Simulation summary

- a free-standing (100) film of 6 cation layers cut from α-PbO2-type (Pbcn) TiO2, indexed on a 4.5 × 5.5 × 4.9 Å cell, with 3 H2O taken up on each face per 27 Å² cell: r2SCAN+rVV10 (remark: the same calculation in HSE06 missed its lab check; some molecules are loosely bound and turn easily; sensitive to the arrangement of H; the k-mesh can miss a band edge) mean bulk-based ionization potential (IP) of the top and bottom surfaces 7.33 eV
- freestanding HfO2 membrane with (101) faces and 6 cation layers, derived from the tetragonal P42/nmc polymorph, indexed on a 3.6 × 3.6 × 5.2 Å cell, with 2 H2O taken up on each face, doped with 2 N for O and 1 O vacancy per 45 Å² cell, dopants in the middle layers: one-shot HSE06 on r2SCAN+rVV10 orbitals and geometries (remark: not checked against measurements; sensitive to the arrangement of H; the k-mesh can miss a band edge) ionization potential, face with the higher vacuum level before doping 7.41 eV, surface ionization energy, face with the lower undoped-film vacuum level 6.83 eV, EA on the side with the higher vacuum level before dopant incorporation 2.23 eV, electron affinity at the face with the lower vacuum level before doping 1.65 eV, calculated Eg (counting any surface states) 5.2 eV
- c-CeO2(111) (fluorite, Fm-3m, free-standing slab, 6 cation layers), 1×2 cell with bare faces: 1 Hf substituted for Ce, 102 Å² cell, dopant layer = outermost cation layer: one-shot HSE06 on r2SCAN+rVV10 orbitals and geometries (remark: not checked against measurements; the k-mesh can miss a band edge) IP (surface near the dopants) 7.04 eV, ionization energy (IE) on the side opposite the dopants 7.01 eV
- free-standing (0001) film of 4 cation layers cut from hexagonal (P-3m1) La2O3, peroxide-capped faces, 2 added O per face per 53 Å² cell, 2×2 periodicity, orientation indexed to a = 3.9 Å, b = 3.9 Å, c = 6.1 Å: r2SCAN+rVV10 (remark: the same calculation in HSE06 missed its lab check; the k-mesh can miss a band edge) mean bulk-based ionization potential (IP) of the top and bottom surfaces 5.51 eV